First-principles data

| Crystal | Symmetry | Case | Theory | Remark | Result |
|---|---|---|---|---|---|
| trigonal Mn1 Se1 Te1 | P3m1, no. 156 | - | rVV10 | - | density of states within about 0.2 eV of the Fermi level 0.464 states/eV per atom; mean Fermi velocity 3.795 10⁵ m/s; spin polarisation near the Fermi level 33.06 %; largest spin moment on one atom 3.173 μB |
| tetragonal Cd1 Cs1 Sb1 | P4/nmm, no. 129 | - | DFT (r2SCAN) | - | lowest optical phonon at the zone centre (negative if imaginary) 21.94 cm⁻¹ |
| rhombohedral K3SbS3 (potassium thioantimonite) | R3m, no. 160 | - | SevenNet-0 (machine-learned potential) | without LO-TO splitting | top optical phonon 316 cm⁻¹ |
| rhombohedral Ge1 Pb2 Si7 | R3m, no. 160 | - | r2SCAN+SOC | - | computed band gap 0.0 eV |
| monoclinic Ge2 Hg2 P3 Sb1 | C2, no. 5 | constrained to the Hg2Ge2P3As lattice | HSEsol | - | computed band gap 0.7 eV |
| trigonal Cd6 Se1 Te5 | P31m, no. 157 | - | SevenNet-0 (machine-learned potential) | - | shear modulus (Hill average) 10.12 GPa; Young's modulus (Hill average) 27.78 GPa; elastic constant C11 49.44 GPa; elastic constant C12 31.16 GPa; elastic constant C13 26.58 GPa; elastic constant C33 58.45 GPa |
| monoclinic Ag1 In1 S3 Zn1 | Cm, no. 8 | - | DFT-PBEsol | - | mean electron mass 0.09 electron masses |
| HfSn3O8 | C2/m | - | DFT (r2SCAN) | - | volume 12 Å³ per atom |